Simulation summary

When NbLaPb$_2$O$_6$ in No. 12 (+0.5% (010) biaxial strain) is calculated with MACE-MPA-0 (machine-learned potential), the energy relative to the unstrained cell is 0.400 meV/atom and the mean in-plane stress, positive in tension is 0.804 GPa.
When NbTiSr$_2$O$_6$ in No. 123 (+3% (001) biaxial strain) is calculated with MACE-MPA-0 (machine-learned potential), the energy relative to the unstrained cell is 22.98 meV/atom and the mean in-plane stress, positive in tension is 8.899 GPa.